{"formula": "YInS2Cl2", "case": "sheet", "xc": "HSE06@PBE", "calculated smallest valence-to-conduction band gap at the same k-point [eV]": 3.994}
{"formula": "SnPbSeTe", "case": "sheet", "xc": "LDA", "calculated smallest valence-to-conduction band gap at the same k-point [eV]": 0.454}